## WVSe4 (P-6m2), on the lattice of WMoSe4
LDA results
density of states within about 0.2 eV of the Fermi level: 0.395 states/eV per atom
spin polarisation near the Fermi level: -13.43 %
largest spin moment on one atom: 0.645 μB

## monoclinic TiV₂TaO₈ (No. 6)
PBE results
energy of formation: -2.61 eV per atom

## trigonal SnGe₂Se₃ (No. 164), under biaxial strain of +3% in the (0001) plane
AM05 results
energy relative to the unstrained cell: 12.14 meV/atom
mean in-plane stress, positive in tension: 2.747 GPa

## rock-salt YN (No. 225)
B3LYP results
calculated band gap: 1.62 eV
experimental value: band gap 1.5 eV

## Sr2CaRu3O9 (P4/mmm)
r²SCAN results
remark: doubtful
largest spin moment on one atom: 1.149 μB

## monoclinic SnGe₂O₆ (No. 5)
MACE-MPA-0 (machine-learned potential) results
bulk modulus: 26 GPa

## monoclinic Al₂SiO₅ (No. 15)
PBEsol results
density: 3.955 g/cm³
mean distance to the nearest neighbour: 1.785 Å
lattice constant a: 9.436 Å
lattice constant b: 4.685 Å
lattice constant c: 6.639 Å
β of the conventional cell: 112.0 °
experimental value: Al2SiO5 (andalusite, Pnnm): density 3.145 g/cm³ (single crystal, 298 K)

## B1 ZnO, (001) biaxial strain, ε∥ = +1.6%, ε⊥ = 0
GLLB-SC results
mean electron mass: 0.21 electron masses
experimental value: unstrained ZnO (P63mc): electron mass 0.24 m_e (298 K)

## trigonal ordered Ga₀.₇₅Al₀.₂₅N (No. 156), applied [0001]–[11̄00] shear of +1.2%
PBEsol results
mean distance to the nearest neighbour: 1.925 Å
shortest distance from Al to its first shell of neighbours: 1.895 Å
longest distance from Al to its first shell of neighbours: 1.921 Å

## orthorhombic ordered Ta₀.₅Nb₀.₅N (No. 25)
PBE results
remark: doubtful: it includes the strain energy of another functional's geometry
energy of formation: -1.15 eV per atom

## MgLaLuO4 (I4mm)
PBEsol results
volume: 12.4 Å³ per atom

## monoclinic BiSbTe₃ (No. 12)
MACE-MPA-0 (machine-learned potential) results
remark: doubtful: it includes the strain energy of another functional's geometry
energy of formation: -0.13 eV per atom